Simulation summary

Calculations on the reaction O-H* + Ru(EtCp)2 → O-Ru(EtCp)* + EtCpH (Ru(EtCp)2 = bis(ethylcyclopentadienyl)ruthenium) at a full inhibitor layer of butyltrihydroxysilane (bound by Si(nBu)(OH)3 + H* → SiC4H11O2* + H2O; 2.8 per nm²) on amorphous SiO2 with 4.1 OH/nm² (1.45 nm² surface unit cell, gas-phase pressure of 10 Pa) with transition-state theory on ωB97M-V//r2SCAN+rVV10 (remark: not checked against measurements; from a constrained structure, not a true saddle; one patch of a glass that a learned potential made; the slab has a lower form; with estimated vibrations) yield a log₁₀ of the net reaction rate per surface site (s⁻¹) at 150 °C, side reactions ignored of -30.6, a log₁₀ of the net reaction rate per surface site (s⁻¹) at 250 °C, side reactions ignored of -25.4 and a log₁₀ of the net reaction rate per surface site (s⁻¹) at 350 °C, side reactions ignored of -21.8.